Computed values

| Compound | Symmetry | System | Functional | Result |
|---|---|---|---|---|
| La$_3$VO$_7$ | Cmcm | - | PBE+U | magnetic moment per atom 0.00 μB/atom |
| SrMn$_2$BiO$_6$ | I4mm | -1.2% uniaxial strain along [100] | MACE-MPA-0 (machine-learned potential) | cell volume per atom 12.3 Å³/atom |
| In$_2$GaP$_3$ | I-4m2 | -2% biaxial strain in the (001) plane | HSE06@PBE | computed E$_{gap}$ 1.65 eV |
| Sn$_3$ZnO$_4$ | - | two-dimensional structure, +1.5% biaxial strain in its plane | HSE06@PBE | computed E$_{gap}$ 3.43 eV |
| KNaFeF$_4$ | I4mm | at 12 GPa | PBE0 | computed E$_{gap}$ 4.45 eV |
| Pd$_3$PtAl$_3$Ge | R3 | +1.6% biaxial strain in the (0001) plane | DFT-PBE | cell volume per atom 15.3 Å³/atom |
| CdSnO$_2$ | P4mm | at 4.5 GPa | LDA (VWN) | computed lowest direct band-gap energy E$_{dir}$ 1.026 eV |
| YInGa$_4$Al$_2$N$_8$ | Pm | -2.4% uniaxial strain along [100] | PET-MAD-S 1.6 (machine-learned potential) | cell volume per atom 12.3 Å³/atom |
| Hf3VCN3 | I4mm | on the lattice of Hf3ZrCN3 | DFT-r2SCAN | average DOS within approximately ±0.2 eV of the Fermi level 0.482 states/eV per atom |
| cubic RbCdF$_3$ | Pm-3m | +1.5% shear strain between [001] and [110] | TPSS | computed lowest direct band-gap energy E$_{dir}$ 5.119 eV |
| Cu$_3$TaSe$_2$S$_2$ | Cmm2 | +2% biaxial strain in the (001) plane | DFT (LDA) | strain energy 5.469 meV per atom; mean in-plane stress (negative in compression) 2.197 GPa |
| Al$_5$PAs$_2$Sb$_2$ | R3m | on the lattice of Ga5PAs2Sb2 | DFT-PBEsol | mean nearest-neighbour distance 2.466 Å; average distance from the Al site to its 4 nearest neighbors 2.517 Å |